Crystal & Symmetry & Functional & Calculated smallest direct gap [eV] \\
\hline
delafossite AgScO2 & R-3m & CAM-B3LYP & 7.326 \\